Computed values

KInP2S7 in C2, -1.5% biaxial strain in the (010) plane by MACE-MPA-0 (machine-learned potential) -> E_strain 1.460 meV/atom, half-trace of the in-plane stress tensor (compression negative) -0.595 GPa